Calculated properties

We ran DFT (r2SCAN) on matlockite-type SrBrF and found that its calculated least direct gap is 5.86 eV. We ran hybrid DFT (HSE06) on AgGaP2S6 (C2, #5) and found that its calculated least direct gap is 2.26 eV. We ran hybrid DFT (HSE06) on RbBa3(N3)Te3 (P21/m, #11) and found that its calculated least direct gap is 2.42 eV. When GaSbO4 (P21212, #18) is calculated with hybrid DFT (HSE06), the calculated least direct gap is 3.41 eV. We ran hybrid DFT (HSE06) on NaErCl4 (P2/c) (remark: 4f levels left out) and found that its calculated least direct gap is 6.43 eV. We ran HSE06+D3 on LiReO2F4 (P-421m, #113) and found that its calculated least direct gap is 5.18 eV, its density is 5.10 g/cm³ and its energy above competing phases is -21 meV/atom. When Tl2TiTeO6 (R3, #146) is calculated with hybrid DFT (HSE06), the calculated least direct gap is 2.12 eV. When Rb3SbTe4 (R3c, #161) is calculated with hybrid DFT (HSE06), the calculated least direct gap is 1.28 eV. We ran hybrid DFT (HSE06) on CdTeO4 (P2/c, #13) and found that its calculated least direct gap is 2.76 eV. We ran r²SCAN+rVV10 on Ba2ZnCl6 (Pc, #7) and found that its calculated least direct gap is 5.36 eV. When MgIn2Se4 (I-4, #82) is calculated with HSE06+D3, the calculated least direct gap is 2.34 eV, the density is 5.00 g/cm³ and the energy above competing phases is 14 meV/atom. When MgZn6Ge4TeO18 (P3) is calculated with DFT (PBEsol), the calculated least direct gap is 1.75 eV.